Simulation summary

[hybrid DFT (HSE06)] stannite Cu₂HgGeTe₄ in I4̄2m, #121, temperature: 300: fractional four-phonon scattering rate Γ4/Γ_tot of heat-carrying phonons at 300 K from the HSE06 Boltzmann transport equation (BTE) = 19.9 %, phonon mean free path at 50% cumulative lattice thermal conductivity at 300 K (BTE, HSE06) = 103.7 nm
[DFT (r2SCAN)] Tm2CoIn8 in P4/mmm: mass density = 8.84 g/cm^3, decomposition energy (negative if stable) = -2 meV per atom, total DOS at the Fermi energy = 0.37 per eV per atom
[hybrid DFT (HSE06)] Ag2MgGeSe4 in I-4: theoretical direct band gap = 1.58 eV
[DFT (r2SCAN)] Ti2Te in C2/m: bulk modulus B = 70 GPa
[hybrid DFT (HSE06)] monoclinic Cu₂ZnGeTe₂S₂ in C2, #5: theoretical band gap Eg = 1.06 eV
[DFT (r2SCAN)] orthorhombic Ag₄Au₅Ga₂ in Pbam, #55: shear modulus = 25 GPa, Young modulus = 70 GPa
[DFT (r2SCAN)] LaTa2Ir2 in I4/mmm: E_f = -0.69 eV/atom
[G0W0@r2SCAN] orthorhombic LaAuO₃ in Pbcm, #57: theoretical Eg,dir − Eg (G0W0, no excitonic effects) = 0.00 eV